With SevenNet-l3i5 (machine-learned potential), we obtain for CuNiCo (Imm2, no. 44) a bulk modulus of 220 GPa.

With PBE, we obtain for Ni2CaSe4 (Fd-3m, no. 227) a density of 4.941 g/cm³, a mean distance to the nearest neighbour of 2.532 Å, a lattice constant a of 10.84 Å and a mean distance from the Ni site to its 6 nearest neighbours of 2.495 Å.

With rev-vdW-DF2, we obtain for GaGe2SbSe5 (P3m1, no. 156) (in the ScGe2SbSe5 lattice) a mean distance to the nearest neighbour of 2.747 Å and a mean distance from the Ga site to its 6 nearest neighbours of 2.730 Å.

With LAK, we obtain for SnSiTe (P4/nmm, no. 129) a density of states within about 0.2 eV of the Fermi level of 0.367 states/eV per atom.

Calculations on ordered CuIn0.5Ga0.5O2 (P-3m1, no. 164) ((0001) in-plane biaxial strain of -2.4%) with MACE-MPA-0+D3(BJ) (machine-learned potential) (remark: without LO-TO splitting) yield a highest zone-center phonon of 683 cm-1.

With r2SCAN, we obtain for AlGa2In3Sb6 (Cm, no. 8) an electron effective mass of 0.03 m_e.

With r2SCAN, we obtain for ZnAgLuPr (P4mm, no. 99) (remark: doubtful: it includes the strain energy of another functional's geometry) a formation energy of -0.34 eV/atom.

With Stillinger-Weber (force field), we obtain for Zn6S5Se (P3m1, no. 156) ((0001) in-plane biaxial strain of +1.5%) an energy relative to the unstrained cell of 3.277 meV/atom and a mean in-plane stress, positive in tension of 1.759 GPa.

With PBE, we obtain for Ti2MoHfO8 (Cmm2, no. 35) a magnetic moment of 0.17 μB/atom.

Calculations on GaAl2As3 (P3m1) with GW (G0W0 from PBE) yield a calculated band gap of 1.72 eV.

With PBEsol, we obtain for NbCu3S2Te2 (Cmm2, no. 35) a volume of 21.7 Å³/atom.

Calculations on Al2BiScO6 (I-42m, no. 121) (at 10 GPa) with LDA yield a volume of 9.4 Å³/atom.

Calculations on ordered InP0.5As0.5 (P-4m2, no. 115) with GFN1-xTB (tight binding) yield a volume of 27.2 Å³/atom.

Calculations on Mg3Al3InSc2O12 (Cm, no. 8) with r2SCAN yield an electron effective mass of 0.43 m_e.

With HSE06@PBE, we obtain for spinel MoNa2O4 (uniaxially strained by -0.5% along [001]) a calculated band gap of 6.34 eV. When unstrained MoNa2O4 (Fd-3m) is measured, the optical gap is 4.57 eV (absorption edge from [F(R)hv]^2 plot, UV-Vis diffuse reflectance).

Calculations on an ultrathin sheet of NiPS3 (strained +3% along both in-plane axes) with LDA (remark: doubtful) yield a mean distance to the nearest neighbour of 2.122 Å, a height between the outermost atoms of 2.788 Å, a shortest distance from Ni to its first shell of neighbours of 2.356 Å and a longest distance from Ni to its first shell of neighbours of 2.356 Å.